CdLu, (110)-cut slab, t ≈ 13 Å, outermost Cd atoms replaced with Hg by r2SCAN → DOS within ~0.2 eV of EF 0.622 states/eV per atom
In3NiPt2La3 (10-10) (P-62m), t_film = 6.6 Å by PBEsol → DOS within ~0.2 eV of EF 0.832 states/eV per atom
RhSrBaGe (11-20) (R3m), t_film = 8.6 Å by mBEEF → DOS within ~0.2 eV of EF 0.647 states/eV per atom
Sc3Si (110) (Pnma), t_film = 8.2 Å by LDA (VWN) → DOS within ~0.2 eV of EF 1.481 states/eV per atom
Al3PtRu4Ti2 (11-20) (R3m), t_film = 8.5 Å by vdW-DF2 → DOS within ~0.2 eV of EF 0.629 states/eV per atom
MoZr2Ge2 (100) (P4/mbm), t_film = 10.2 Å by HISS+SOC → DOS within ~0.2 eV of EF 0.563 states/eV per atom
Fe8Al3 (R-3m), (10-11) surface, 10.3 Å film by PBEsol → DOS within ~0.2 eV of EF 0.825 states/eV per atom, spin polarisation in the vicinity of the Fermi level -35.19 %, max. atomic spin moment ms 2.648 μB
NiTaHf2 (P4/mmm) by vdW-DF3-opt1 → DOS within ~0.2 eV of EF 0.752 states/eV per atom, average band velocity magnitude at EF 3.174 10⁵ m/s
W6V5Ta, (001)-cut slab, slab thickness ca. 13 Å, Miller indices {110} in the underlying cubic lattice, Nb substitution at the outermost V positions by r2SCAN → DOS within ~0.2 eV of EF 0.729 states/eV per atom
Mo2TiZrC4 (010) (C2/m), t_film = 4.6 Å by v2-sregTM → DOS within ~0.2 eV of EF 0.420 states/eV per atom
BiIn3Te4 (I4/mmm) by HISS → DOS within ~0.2 eV of EF 0.442 states/eV per atom
RhTi2C (11-20) (R-3m), t_film = 8.9 Å by PBEsol → DOS within ~0.2 eV of EF 0.772 states/eV per atom
CoRuTa2Si2 (11-20) (R-3m), t_film = 3.9 Å by BEEF-vdW → DOS within ~0.2 eV of EF 1.065 states/eV per atom
Nb2B3 (001) (Cmcm), t_film = 9.3 Å by optPBE-vdW → DOS within ~0.2 eV of EF 0.309 states/eV per atom
Fe8Si (I4/mmm) by vdW-DF-cx → DOS within ~0.2 eV of EF 1.335 states/eV per atom, spin polarisation in the vicinity of the Fermi level 5.23 %, max. atomic spin moment ms 0.838 μB
MnCaSb2 (101) (P4/nmm), t_film = 11.9 Å by PBEsol (remark: not the ground state) → DOS within ~0.2 eV of EF 0.574 states/eV per atom, spin polarisation in the vicinity of the Fermi level -10.98 %, max. atomic spin moment ms 2.842 μB